DFT results

Cl-terminated Si(100)-(2×1) (one Cl per dimer atom), one impact of a neutral 5 eV Cl atom, perpendicular incidence, path 1.91 Å from one Si lying 1.2 Å below the top and 0.14 Å from a second Si lying 2.5 Å below the top, slab temperature 0 K, depths referenced to the highest host atom, positive downward by r2SCAN molecular dynamics (remark: one trajectory, not a mean) => ΔE_pot(t = 299.7 fs) 1.78 eV
a-InGaZnO4 dosed with 7.7 HCl per nm², starting from the bare surface, recoil ejection of ZnCl from the surface, one trajectory at a recoil energy of 5.208 eV, collective outward-normal kick to ZnCl including bridging ligands, 1 Zn-O, 2 Zn-Cl and 1 Cl-Zn surface bonds, Zn 0.91 Å below the highest atom, 1.16 nm² cell, 0 K by r2SCAN molecular dynamics (remark: may be off, as the trajectory didn't conserve energy well; a learned potential made the glass) => ΔE_pot(t = 17.8 fs) 0.85 eV, ΔE_pot(t = 35.8 fs) 1.80 eV, ΔE_pot(t = 59.8 fs) 2.75 eV, ΔE_pot(t = 89.8 fs) 3.07 eV, ΔE_pot(t = 130.3 fs) 3.35 eV, ΔE_pot(t = 173.8 fs) 3.35 eV